## unsupported (1̄11) nanosheet comprising 6 cationic layers of m-HfO₂ (P21/c), clean film with 1 Be on the Hf sublattice and 1 O vacancy per cell (A = 44 Å²), Be in the second-outermost cation layer
r2SCAN on r2SCAN+rVV10 geometries results
remark: the same calculation in r2SCAN+rVV10 missed its lab check
segregation energy from the film's middle (negative if favorable): -0.492 eV per Be